DFT-r2SCAN gives K3Ge13Si4(111) [Fd-3m] a surface energy of 0.4 J/m2.
DFT-r2SCAN predicts that KSiTe2 [Fmm2] has an average volume per atom of 38 Å^3/atom.
HSE06+D3 gives boron monosulfide [R3m] a formation energy of -0.5 eV/atom.
DFT-r2SCAN predicts that RuVHf15Mg15B64 [P6/mmm] has a density of 6.94 g/cm3, a ΔE vs. competing phases of 38 meV atom⁻¹, an E_coh of 6.09 eV/atom and a DOS at the Fermi level of 0.13 per eV per atom.